Formula & Symmetry & System & Theory & Remark & Electron effective mass [m_e] \\
\hline
CuHg$_2$BS$_4$ & I-4, no. 82 & - & PBEsol & doubtful: the gap is so narrow that the bands may be inverted & 0.07 \\
Ba$_4$N$_2$BrI & C2/m, no. 12 & - & r2SCAN & doubtful & 0.57 \\
Sc$_2$LiAgHf$_2$Se$_8$ & Imm2, no. 44 & - & PBEsol & - & 0.36 \\
ordered GaTe$_{0.5}$Se$_{0.5}$ & C2/m, no. 12 & 2D sheet, 3L & PBEsol+D3(BJ) & - & 0.17 \\
SnC5Si2 & I-4 & - & OFR2 & - & 0.59 \\
germanium(IV) sulfide & P4$_2$/nmc, no. 137 & - & vdW-DF & - & 0.22 \\
ordered InTe$_{0.5}$S$_{0.5}$ & R3m, no. 160 & - & r²SCAN+SOC & - & 0.17 \\
LaBiO$_4$ & C2/c, no. 15 & - & r²SCAN+D3(BJ)-ATM & - & 0.43 \\
CaMg$_5$As$_4$ & P-3m1, no. 164 & - & PBEsol+D3(BJ) & - & 0.33 \\
ZrTeHI & R3m, no. 160 & 2D sheet, number of layers: 1 & HISS & - & 1.50 \\
LiNaPb2Br4Cl2 & P1 & - & PBEsol & - & 0.84 \\
strontium metaniobate & P-31m, no. 162 & - & LDA & - & 1.40 \\
AlIn$_2$Si$_3$C$_3$N$_3$ & P31m, no. 157 & - & r2SCAN & - & 0.29 \\
RbLi2F3 & Immm & - & mBEEF & - & 0.61 \\
Yb$_2$NbAsO$_8$ & I-4m2, no. 119 & - & TPSS & - & 0.65 \\
ordered HfS$_{1.4}$Se$_{0.6}$ & Cm, no. 8 & - & r²SCAN+rVV10+SOC & doubtful & 0.58 \\
Be$_2$Zn$_5$Hg$_3$Te$_{10}$ & Pm, no. 6 & - & WC & - & 0.06 \\
LaBS$_3$ & P2$_1$/m, no. 11 & - & HSE06 & - & 0.83 \\
Ba$_4$Ca$_5$Se$_3$Te$_6$ & C2, no. 5 & - & rev-vdW-DF2 & doubtful & 0.33 \\
WMoS$_3$Te & Pm, no. 6 & 2D sheet, 2L & TASK & doubtful & 0.49 \\
Ba$_2$InGaBi$_2$ & Pm, no. 6 & - & PBEsol & - & 0.52 \\
Ba$_2$PdSe & R-3m, no. 166 & - & PBEsol & doubtful & 0.26 \\
YHI$_2$ & R3m, no. 160 & - & HISS+SOC & doubtful & 0.77 \\
Na$_2$AgPO$_4$ & I-42m, no. 121 & - & BLYP & - & 0.47 \\